Computed values

## K2Cs2SSe (space group P4mm)
GGA-PBEsol results
remark: without LO-TO splitting
highest optical phonon frequency at Γ: 196 cm^-1

## AgPdSc (space group Cmcm, #63)
HSE06 hybrid DFT results
E_form: -0.71 eV atom⁻¹

## Cr2FeS4 (space group C2/m, #12), -2.4% equibiaxial strain in (001), other strain components zero
GGA-PBEsol results
near-Fermi-level density of states (DOS, window half-width ≈ 0.2 eV): 0.600 states/eV per atom
energy relative to the unstrained structure: 17.03 meV atom⁻¹
mean biaxial stress (tension positive): -9.379 GPa

## Ba2OsBiO6 (space group R-3), at 1.5 GPa
AM05 results
remark: not the ground state
magnetic moment: 0.30 μB per atom